DFT results

We ran r2SCAN+rVV10 on I4/mcm W2B(101) on P63/m Si3N4(10-10) and found that its shortest distance across is 2.01 Å and its interface dipole is -1.05 eV.

We ran r2SCAN+rVV10 on rhombohedral Ba$_{3}$V$_{2}$O$_{8}$ (01$\bar{1}$2) covered by W (100) (Im$\bar{3}$m) (remark: this method failed a lab check: work of separation) and found that its work of separation is 1.60 J/m².

When ordered Mg$_{0.5}$Zn$_{0.5}$Se (I$\bar{4}$2d) is calculated with r2SCAN, the density is 4.20 g/cm³, the energy above competing phases is 14 meV/atom and the cohesive energy is 3.21 eV/atom.

We ran r2SCAN+rVV10 on cubic RbCaF$_{3}$ (110) covered by tetragonal Ag$_{2}$ZnSnS$_{4}$ (103) and found that its work of separation is 0.705 J/m², its shortest distance across is 2.02 Å and its interface dipole is 0.958 eV.